DFT results

crystal; symmetry; case; functional; remark; result; experiment
SrGa2O4; P2_1, #4; H interstitial; DD-RSH-CAM; -; "(1+/1-) CTL above the VBM 5.60 eV; (1+/1-) CTL below the CBM 1.19 eV"; -
type-II clathrate Ge; Fd-3m; Sb on Ge's site, site 32e at 0.22 0.22 0.22; r2SCAN with HSE06 band edges; -; "(1+/0) CTL above the VBM 1.40 eV; donor ionization energy (1+/0) 0.02 eV"; Ge (phase not stated): defect level below the conduction band = 9.6 meV (for Sb, 9 K, donor, optical absorption)
Sr2InTaO6; C2/m, #12; Sn-on-In substitution; DD-RSH-CAM; -; "(1+/1-) CTL above the VBM 5.49 eV; (1+/1-) CTL below the CBM 1.61 eV"; -
zircon-type ScVO4; -; Si-on-vanadium substitution; HSE06; further charges may be stable; "(1+/0) CTL above the VBM 0.11 eV; donor ionization energy (1+/0) 4.13 eV; acceptor ionization energy (0/1-) 0.70 eV; (0/1-) CTL below the CBM 3.54 eV"; -
monoclinic HfO2; -; Mg-on-Hf substitution paired with a Sr-on-Hf substitution; PBE0; "the host may rearrange around Mg_Hf–Sr_Hf(-2); Mg_Hf–Sr_Hf(-4) may not be converged"; (2-/4-) CTL above the VBM 2.68 eV; -
2H-AlN; -; Zn-on-Al substitution paired with the H interstitial; r2SCAN; -; "(1+/0) CTL above the VBM -0.16 eV; (0/2-) CTL above the VBM 3.48 eV"; -
Zr2SeS3; C2/m; Zr vacancy, site 4i at 0.25 0 0.63; r2SCAN+rVV10 with HSE06 band edges; further charges may be stable; "(2+/0) CTL above the VBM 0.43 eV; (2+/0) CTL below the CBM 0.91 eV; (0/2-) CTL above the VBM 0.97 eV; (0/2-) CTL below the CBM 0.37 eV; (2-/4-) CTL above the VBM 1.13 eV; (2-/4-) CTL below the CBM 0.21 eV"; -
zinc-blende SiGe; F-43m; B on Ge's site next to a vacancy of Ge, an ordered alloy; HSE06; "B_Ge–v_Ge(-1) can rearrange into a lower defect; B_Ge–v_Ge(-2) can rearrange into a lower defect"; "(1-/2-) CTL above the VBM 0.67 eV; (1-/2-) CTL below the CBM 0.42 eV"; -
Ga5As3Se3; Pmm2, #25; O-on-As substitution, 1c site (0.5, 0, 0.25); r2SCAN+rVV10 with HSE06 band edges; -; "(1+/1-) CTL above the VBM 0.62 eV; (1+/1-) CTL below the CBM 0.85 eV"; -
Cs2NaErCl6; Fm-3m; Cs on Na's site; r2SCAN+rVV10 with HSE06 band edges; "further charges may be stable; 4f levels left out"; "(1+/0) CTL above the VBM 1.78 eV; donor ionization energy (1+/0) 4.93 eV"; -
monoclinic Ga2O3; -; Li-on-Ga substitution paired with a Ti-on-Ga substitution; HSE06; -; "(2+/1+) CTL above the VBM 0.52 eV; (2+/1+) CTL below the CBM 3.66 eV; (1+/0) CTL above the VBM 1.00 eV; donor ionization energy (1+/0) 3.18 eV; acceptor ionization energy (0/1-) 1.18 eV; (0/1-) CTL below the CBM 3.00 eV"; -
C22H14; P2_1, #4; Si-on-C substitution, position 2a, x/a = 0.45, y/b = 0.62, z/c = 0.85; DD-RSH-CAM; -; "acceptor ionization energy (0/1-) 3.61 eV; (0/1-) CTL below the CBM 0.36 eV"; -
GaVO4; C2/m; interstitial V; HSE06; -; "(1+/0) CTL above the VBM 2.41 eV; donor ionization energy (1+/0) 1.30 eV; acceptor ionization energy (0/1-) 2.65 eV; (0/1-) CTL below the CBM 1.06 eV"; -
cubic double perovskite Ba2YTaO6; -; Y vacancy; HSE06; The perfect crystal gains by a distortion that a defect or a carrier set off in another calculation, so it is probably unstable at 0 K, and these numbers are for the undistorted form; "(3+/2+) CTL above the VBM 1.24 eV; (3+/2+) CTL below the CBM 3.72 eV"; -
CaLaAgTe3; P2_1/m, #11; vanadium-on-Ca substitution; r2SCAN+rVV10 with HSE06 band edges; further charges may be stable; "(1+/0) CTL above the VBM 0.17 eV; donor ionization energy (1+/0) 1.08 eV"; -
alpha-Al2O3; R-3c, #167; F-on-O substitution paired with a Zr-on-Al substitution; HSE06; some electrons of F_O–Zr_Al(-3) may be the host's own; "(2-/3-) CTL above the VBM 7.73 eV; (2-/3-) CTL below the CBM 0.37 eV"; -